RuCo₄Ni₃ (Pmm2, No. 25) by MGGAC => net magnetic moment μ 1.28 Bohr magnetons per atom